Computed values

r²SCAN+rVV10 predicts that Cs₄O₂F₃ in C2/c, #15 has a magnetization of 0.052 T.
DFT-r2SCAN predicts that Ba3InAl2O8 in C2/m has a magnetization of 0.055 T.
DFT-r2SCAN gives NiPd14Te in Amm2 a magnetization of 0.19 T and a P(E_F) of -47 %.
r²SCAN+rVV10 gives MnBi₃Se₆ in R3, #146 a magnetization of 0.17 T and a P(E_F) of 96 %.
DFT-r2SCAN predicts that IrLi₂K₂O₄ in C2/m, #12 has a magnetization of 0.11 T.
r²SCAN+rVV10 predicts that PaH₃F₉ in Cc, #9 has a magnetization of 0.066 T.
DFT-r2SCAN predicts that Sn₃Pd₅Mn in P6₃/mcm, #193 has a magnetization of 0.31 T and a P(E_F) of -5 %.
DFT-r2SCAN predicts that Mn2Ge in P-62m has a magnetization of 1.73 T and a P(E_F) of -61 %.
DFT-r2SCAN predicts that Pt₆NiSb in Fmmm, #69 has a magnetization of 0.12 T and a P(E_F) of -42 %.
DFT-r2SCAN gives PtLa₃O₇ in Cmcm, #63 a magnetization of 0.073 T and a P(E_F) of -98 %.
DFT-r2SCAN gives Cu₃Ag₂F₁₀ in C2/m, #12 a magnetization of 0.13 T and a P(E_F) of -11 %.
DFT-r2SCAN predicts that SrNiIrAs2 in I-4m2 has a magnetization of 0.12 T and a P(E_F) of 24 %.
r²SCAN+rVV10 gives NpLi₂NaI₆ in R3, #146 a magnetization of 0.13 T.
r²SCAN+U gives MnBaF₅ in P2₁2₁2₁, #19 a magnetization of 0.47 T.
r²SCAN+U gives WPdYb₂O₆ in C2/m, #12 a magnetization of 0.18 T and a P(E_F) of -100 %.
DFT-r2SCAN predicts that Yb₅Ge₃ in P6₃/mcm, #193 has a magnetization of 0.078 T and a P(E_F) of -73 %.